Simulation summary

HfTiSe3Te (P3m1), Sb substituting for Te, 1 in 4 by DFT-LDA → DOS within ~0.4 eV of EF 0.447 states/eV per atom
ditin trioxide (C2/m, no. 12), nanosheet, layer count 1 by HSE06+D3(BJ) → CBM depth below vacuum 3.0 eV